DFT results

F₂Ga₂O₄Si in Pnma by r2SCAN -> κL along the highest-κ direction at room temperature (r2SCAN, BTE) 13.10 W/(m·K)
corundum-type In2O3 in R-3c by r2SCAN -> κL along the highest-κ direction at room temperature (r2SCAN, BTE) 16.08 W/(m·K)
Sc2In4O9 in P-3c1 by r2SCAN -> κL along the highest-κ direction at room temperature (r2SCAN, BTE) 10.42 W/(m·K)
Ag2MgSiTe4 in I-42m by r2SCAN -> κL along the highest-κ direction at room temperature (r2SCAN, BTE) 1.29 W/(m·K)
antifluorite K2O in Fm-3m by r2SCAN -> κL along the highest-κ direction at room temperature (r2SCAN, BTE) 3.88 W/(m·K)
Nb₄O₁₀Sr in P1 by r2SCAN -> κL along the highest-κ direction at room temperature (r2SCAN, BTE) 4.17 W/(m·K)
Mg₂Rb₂Te₃ in Pnma, temperature: 300 by r²SCAN+rVV10 -> κL along the highest-κ direction at room temperature (r2SCAN, BTE) 0.57 W/(m·K), κL (avg., isotopically pure, 300 K, r2SCAN-BTE) 0.49 W/(m·K), four-phonon (4ph) share of scattering among the phonons responsible for heat transport at room temperature from the Peierls–Boltzmann equation in r2SCAN 11.3 %, thermal-conductivity-weighted median phonon mean free path at room temperature from r2SCAN BTE calculations 8.8 nm, a-axis lattice thermal conductivity at room temperature (r2SCAN, phonon BTE) 0.48 W/(m·K), κ_lat,b (300 K, BTE, r2SCAN) 0.40 W/(m·K)
LaIrO3 in Pnma by r2SCAN -> κL along the highest-κ direction at room temperature (r2SCAN, BTE) 7.50 W/(m·K)
CaFe2O4-type calcium gallate by r2SCAN -> κL along the highest-κ direction at room temperature (r2SCAN, BTE) 10.68 W/(m·K)
MoO₆V₃ in R32, temperature: 300 by r2SCAN (remark: without scattering by electrons or spins) -> κL along the highest-κ direction at room temperature (r2SCAN, BTE) 16.26 W/(m·K), κL (avg., isotopically pure, 300 K, r2SCAN-BTE) 11.56 W/(m·K), a-axis lattice thermal conductivity at room temperature (r2SCAN, phonon BTE) 9.06 W/(m·K), κ_lat,b (300 K, BTE, r2SCAN) 9.06 W/(m·K), r2SCAN BTE lattice thermal conductivity along c at room temperature 16.26 W/(m·K)
chalcopyrite copper gallium telluride, temperature: 300, grain: 20 by r2SCAN -> κL along the highest-κ direction at room temperature (r2SCAN, BTE) 11.89 W/(m·K), κL (avg., isotopically pure, 300 K, r2SCAN-BTE) 12.12 W/(m·K), four-phonon (4ph) share of scattering among the phonons responsible for heat transport at room temperature from the Peierls–Boltzmann equation in r2SCAN 14.6 %, thermal-conductivity-weighted median phonon mean free path at room temperature from r2SCAN BTE calculations 181.7 nm, a-axis lattice thermal conductivity at room temperature (r2SCAN, phonon BTE) 11.87 W/(m·K), κ_lat,b (300 K, BTE, r2SCAN) 11.87 W/(m·K) [experiment: thermal conductivity 0.064 W/(cm K), or 6.4 W/(m K) (chalcopyrite)]
BaSn2S5 in Pccn by r2SCAN -> κL along the highest-κ direction at room temperature (r2SCAN, BTE) 2.04 W/(m·K)
Cd2Ge2AsP3 in C2 by r2SCAN -> κL along the highest-κ direction at room temperature (r2SCAN, BTE) 11.22 W/(m·K)
SrZnCl4 in I41/a by r²SCAN+rVV10 -> κL along the highest-κ direction at room temperature (r2SCAN, BTE) 1.57 W/(m·K)
AgCd2InSe4 in I-42m by r2SCAN -> κL along the highest-κ direction at room temperature (r2SCAN, BTE) 2.04 W/(m·K)
CdMg₂Se₅Zn₂ in Imm2 by r²SCAN+rVV10 -> κL along the highest-κ direction at room temperature (r2SCAN, BTE) 7.97 W/(m·K)
Cu₂Ga₂Se₃Te in C2 by r²SCAN+rVV10 -> κL along the highest-κ direction at room temperature (r2SCAN, BTE) 8.19 W/(m·K)
CsAgTe3 in C2/c by r²SCAN+rVV10 -> κL along the highest-κ direction at room temperature (r2SCAN, BTE) 0.44 W/(m·K)
CdSTeZn in R3m by r2SCAN -> κL along the highest-κ direction at room temperature (r2SCAN, BTE) 2.47 W/(m·K)
CaLiP in Pnma by r2SCAN -> κL along the highest-κ direction at room temperature (r2SCAN, BTE) 5.76 W/(m·K)
AlAsSeZn in R3m by r2SCAN -> κL along the highest-κ direction at room temperature (r2SCAN, BTE) 19.28 W/(m·K)
ScCrO₃ (scandium chromite) in R3c, temperature: 300 by r2SCAN (remark: without scattering by spins) -> κL along the highest-κ direction at room temperature (r2SCAN, BTE) 22.65 W/(m·K), κL (avg., isotopically pure, 300 K, r2SCAN-BTE) 21.49 W/(m·K), a-axis lattice thermal conductivity at room temperature (r2SCAN, phonon BTE) 20.81 W/(m·K), κ_lat,b (300 K, BTE, r2SCAN) 20.81 W/(m·K), r2SCAN BTE lattice thermal conductivity along c at room temperature 22.65 W/(m·K)
Cd₂SiO₄ (cadmium orthosilicate) in Imma by r2SCAN -> κL along the highest-κ direction at room temperature (r2SCAN, BTE) 4.83 W/(m·K), r2SCAN isotope effect P = (κ_pure − κ_nat)/κ_nat on the lattice thermal conductivity at room temperature 0.92 %
Ge₃Se₁₄Sm₆ in P3 by r²SCAN+rVV10 -> κL along the highest-κ direction at room temperature (r2SCAN, BTE) 1.27 W/(m·K)